First-principles data

- rock-salt TaC, substitutional sulfur on the carbon site (SC), 1 in every 27 substituted: optPBE-vdW substitution energy 1.32 eV
- HgZn2O3 [Fdd2], (010) surface, 15.3 Å film: r²SCAN+SOC electron affinity 5.23 eV
- Ta₂Mo₉ [P1̄]: EAM (force field) bulk modulus 249 GPa
- Rh₄Al [I4/m], (110) face, t_film = 12.6 Å: PET-OMAD-S (machine-learned potential) surface energy 2.65 J/m²
- SrCuGaN [P4/nmm], (100) face, t_film = 11.2 Å: DFT (PBEsol) density of states within about 0.2 eV of the Fermi level 0.247 states/eV per atom
- C54 TiSi2 [Fddd], Ag substituting for Ti, 1 in 12: DFT (r2SCAN) lattice constant a 4.770 Å, lattice constant b 8.281 Å, lattice constant c 8.569 Å, mean distance from the doped site to its 10 nearest neighbours 2.785 Å, change in volume per atom 1.057 %
- B20 PtAl [P2₁3], substitutional ruthenium on the aluminum site (RuAl), 1 in every 16 substituted: PBEsol+DMFT largest lasting moment of a d shell in the paramagnet 0.504 μB, largest instantaneous moment of a d shell 1.606 μB
- Ta₂Ru₃Co₃ [P4̄m2], substitutional niobium on the tantalum site (NbTa) (next to 8 Co and 4 Ru), 1 in every 8 substituted: DFT (r2SCAN) substitution energy 0.25 eV
- Hf₄NbCN₄ [Cm], neutral missing nitrogen atom (VN) (site 4 of 4), 30 atoms per supercell: DFT (r2SCAN) density of states within about 0.4 eV of the Fermi level 0.316 states/eV per atom
- Co4Zn [I4/m], (101) surface, 8.9 Å film: DFT (r2SCAN) net moment 1.45 μB per atom
- MnSn [P6/mmm], (101̄0) face, t_film = 7.7 Å: DFT (r2SCAN) mean distance to the nearest neighbour 2.681 Å, distance between the film's outermost nuclei 6.590 Å, shortest distance between two atoms 2.596 Å
- CaScPt₂Al [I4̄m2], neutral aluminum on the scandium site (AlSc), 25-atom supercell, elemental reference states: MACE-MPA-0 (machine-learned potential) defect formation energy 0.02 eV